DFT results

rev-vdW-DF2 run on Ti(CH2)Cl3 on the mixed nitrogen/titanium-terminated TiN (100) surface finished: shortest bond from adsorbate Ti to surface N = 1.97 Å, shortest bond from adsorbate Ti to surface Ti = 2.92 Å, shortest bond from adsorbate C to surface Ti = 2.22 Å, shortest bond from adsorbate Cl to surface Ti = 2.50 Å, Ti-C bond length within the adsorbate = 2.02 Å, C-H bond length within the adsorbate = 1.10 Å